Calculated properties

- Sn3Pb3Se2S4 [P1]: PBE0 (remark: doubtful: it includes the strain energy of another functional's geometry) energy of mixing from PbSnSe2 and PbSnS2 in the R3m structure 3.602 meV/atom